gaseous CH2=CHCN, name: acrylonitrile; binary-encounter-Bethe (BEB) theory on G0W0 levels//ωB97X-D3(BJ) (remark: not checked against measurements); electron-impact ionization rate coefficient (Maxwellian electrons, kT = 2 eV) 9.9e-17 m³/s; electron-impact ionization rate coefficient (Maxwellian electrons, kT = 3 eV) 1e-15 m³/s; electron-impact ionization rate coefficient (Maxwellian electrons, kT = 5 eV) 8.1e-15 m³/s; electron-impact ionization rate coefficient (Maxwellian electrons, kT = 10 eV) 4.8e-14 m³/s
gaseous Sb(NH2)3, name: triamidoantimony; binary-encounter-Bethe (BEB) theory on G0W0 levels//ωB97X-D3(BJ) (remark: not checked against measurements); electron-impact ionization rate coefficient (Maxwellian electrons, kT = 2 eV) 5.7e-16 m³/s; electron-impact ionization rate coefficient (Maxwellian electrons, kT = 3 eV) 3.9e-15 m³/s; electron-impact ionization rate coefficient (Maxwellian electrons, kT = 5 eV) 2.2e-14 m³/s; electron-impact ionization rate coefficient (Maxwellian electrons, kT = 10 eV) 1e-13 m³/s